Computed values

According to ωB97X-D3(BJ), gaseous S(OiPr)2⁻ (doublet, anion of: diisopropoxosulfur) has a S-O distance (center to ligand) of 1.862 Å and a O-S-O angle of 160 degrees.